DFT results

intermediate minimum on the potential energy surface for the gas-phase ligand exchange WHF5 + AlH3 → WH2F4 + AlH2F, S = 0, new bonds formed and old bonds not yet broken | ωB97X-D3(BJ) | ΔS(298 K, 1 bar) relative to separated reactants: -161.6 J/(mol K) | W···Al separation in the additional bonding contact between the reactants: 2.93 angstrom | MBO of the extra W–Al bond between the two reactants: 0.19 | q_Hirshfeld (first reactant fragment): -0.11 e
reaction MoCp(CO)2(NO)* → MoCp(CO)2* + NO* on Mo(321) precovered with 10.8 O per nm², surface cell area 1.67 nm² | harmonic transition-state theory on RPBE//rev-vdW-DF2 (remark: may be too fast, as any rise to the separated fragments isn't counted) | log10 k_fwd (s⁻¹) at 200 °C: 4.6 | log10 k_fwd (s⁻¹) at 300 °C: 6.1 | log10 k_fwd (s⁻¹) at 400 °C: 7.1 | common logarithm of the reaction probability per surface collision from the gas phase at 300 °C, layer blocking not included: -16.0
Si(111), with one OH on each top Si atom, after replacing 5.2 OH per nm² by Cl, removal of one surface atom as SiCl2(g), 1.15 nm² cell | RPBE//r2SCAN+rVV10 (remark: not checked against measurements; an upper bound) | energy required for removal at the least strongly held site found, any ligands being taken from the surface: 4.24 eV
MFM capacitor at V = 0 (film: Pca21 Hf0.5Zr0.5O2 (001), both electrodes: TiN (111) with Ti termination), 8 cation planes thick, ordered alloy, rock-salt TiN strained to fit the film, abrupt single-domain model, polarization counted from cubic fluorite, with 1 O removed for each outermost cation at its top interface, at the bottom electrode | PBEsol on r2SCAN+rVV10 geometries (remark: the same calculation in r2SCAN+rVV10 missed its lab check; a band edge is near the Fermi level in r2SCAN+rVV10, so carriers may spill into the film; electrons in the film probably pin an interface's barrier; includes any change in the interface's bonding) | electron barrier with polarization pointing away from the electrode minus that with it pointing toward the electrode: 0.36 eV